Simulation summary

With r2SCAN, we obtain for AlGa₂Co₃ (P4/mmm) a colour CIELAB (L*) of 74, a colour CIELAB (a*) of 1, a colour CIELAB (b*) of 5 and a colour CIELAB (C*) of 5.

Calculations on La₃CaS₄ (Pm3̄m) with r2SCAN+rVV10 yield a colour CIELAB (L*) of 50, a colour CIELAB (a*) of 21, a colour CIELAB (b*) of 15 and a colour CIELAB (C*) of 25.

With r2SCAN, we obtain for LaCa₅S₆ (C2/m) a colour CIELAB (L*) of 37, a colour CIELAB (a*) of -3, a colour CIELAB (b*) of -9 and a colour CIELAB (C*) of 10.

With r2SCAN, we obtain for CuRuSrGe₂ (I4̄m2) a colour CIELAB (L*) of 73, a colour CIELAB (a*) of 0.00, a colour CIELAB (b*) of 4 and a colour CIELAB (C*) of 4.

Calculations on Ru4InSb12 (Im-3) with r2SCAN yield a colour CIELAB (L*) of 76, a colour CIELAB (a*) of 0.00, a colour CIELAB (b*) of -5 and a colour CIELAB (C*) of 5.

With r2SCAN, we obtain for CuAu4Zn5 (P4/mmm) a colour CIELAB (L*) of 84, a colour CIELAB (a*) of 4, a colour CIELAB (b*) of 2 and a colour CIELAB (C*) of 5.

With r2SCAN, we obtain for SnPtZr (P6₃mc) a colour CIELAB (L*) of 77, a colour CIELAB (a*) of -2, a colour CIELAB (b*) of 5 and a colour CIELAB (C*) of 5.

With r2SCAN, we obtain for Mo₈Hf₃Sc (R3m) a colour CIELAB (L*) of 85, a colour CIELAB (a*) of -3, a colour CIELAB (b*) of 3 and a colour CIELAB (C*) of 4.

With r2SCAN, we obtain for Mo₂ZrB₄ (Immm) a colour CIELAB (L*) of 79, a colour CIELAB (a*) of 3, a colour CIELAB (b*) of 6 and a colour CIELAB (C*) of 7.

With r2SCAN, we obtain for ordered SrMg₀.₅Zn₃.₅ (P4̄m2) a colour CIELAB (L*) of 88, a colour CIELAB (a*) of -2, a colour CIELAB (b*) of 14 and a colour CIELAB (C*) of 15.

With r2SCAN+rVV10, we obtain for Ag3AlTe4 (I-42m) a colour CIELAB (L*) of 32, a colour CIELAB (a*) of 18, a colour CIELAB (b*) of -23 and a colour CIELAB (C*) of 29.

With r2SCAN, we obtain for OsMo₂Ti₈ (C2/m) a colour CIELAB (L*) of 77, a colour CIELAB (a*) of 0.00, a colour CIELAB (b*) of -1 and a colour CIELAB (C*) of 1.

With r2SCAN, we obtain for Sr2Au4In2Al (I4/mmm) a colour CIELAB (L*) of 84, a colour CIELAB (a*) of 5, a colour CIELAB (b*) of 5 and a colour CIELAB (C*) of 7.

With r2SCAN, we obtain for CaCuGa4 (Cmcm) a colour CIELAB (L*) of 88, a colour CIELAB (a*) of 0.00, a colour CIELAB (b*) of 3 and a colour CIELAB (C*) of 3.

Calculations on RhYSi (P4/nmm) with r2SCAN yield a colour CIELAB (L*) of 75, a colour CIELAB (a*) of 0.00, a colour CIELAB (b*) of 4 and a colour CIELAB (C*) of 4.

With r2SCAN, we obtain for PtTaZr₂ (P4/mmm) a colour CIELAB (L*) of 83, a colour CIELAB (a*) of -2, a colour CIELAB (b*) of 6 and a colour CIELAB (C*) of 6.

Calculations on In₃PtRh₂Y₃ (P6̄2m) with r2SCAN yield a colour CIELAB (L*) of 74, a colour CIELAB (a*) of -4, a colour CIELAB (b*) of -6 and a colour CIELAB (C*) of 7.

With r2SCAN, we obtain for Al₂Ga₄La (Immm) a colour CIELAB (L*) of 83, a colour CIELAB (a*) of -1, a colour CIELAB (b*) of 3 and a colour CIELAB (C*) of 3.

Calculations on Hf₃O (R3̄c) with r2SCAN yield a colour CIELAB (L*) of 74, a colour CIELAB (a*) of 4, a colour CIELAB (b*) of -2 and a colour CIELAB (C*) of 4.

Calculations on Zn₃CuPd₂ (P4/mmm) with r2SCAN yield a colour CIELAB (L*) of 85, a colour CIELAB (a*) of 4, a colour CIELAB (b*) of 13 and a colour CIELAB (C*) of 14.

With r2SCAN+rVV10, we obtain for AuNb2S6 (C2/m) a colour CIELAB (L*) of 65, a colour CIELAB (a*) of -1, a colour CIELAB (b*) of -2 and a colour CIELAB (C*) of 2.

Calculations on AcOsAl4Si2 (P4/mmm) with r2SCAN yield a colour CIELAB (L*) of 76, a colour CIELAB (a*) of 1, a colour CIELAB (b*) of -1 and a colour CIELAB (C*) of 1.

Calculations on SnInPd₂ (Imma) with r2SCAN yield a colour CIELAB (L*) of 81, a colour CIELAB (a*) of -1, a colour CIELAB (b*) of 2 and a colour CIELAB (C*) of 2.

With r2SCAN, we obtain for AuMg₄Ba (Pmma) a colour CIELAB (L*) of 85, a colour CIELAB (a*) of 0.00, a colour CIELAB (b*) of 2 and a colour CIELAB (C*) of 2.